Calculated properties

MgCdZn₂O₄ in I-4m2, #119, (001) biaxial strain, ε = +1% / r²SCAN / atomic volume: 10.8 Å3/atom
Mg₄CdTe₅ in R3m, #160 / PBEsol+D4 / electron effective mass m*: 0.15 m₀